Calculated properties

Ag6TiCr2F18 (P-3m1) / PBE+U / cell length a: 9.912 Å / c: 4.760 Å